Computed values

* an O vacancy near the interface of amorphous Al2O3 on β-Ga2O3(-201), 1.1 Å into the amorphous Al2O3 from interface 1: HISS (remark: one site in one model; a metastable level in HSE06; the same calculation in HSE06 missed its lab check) transition level above valence band of β-Ga2O3 (+1/0) 4.12 eV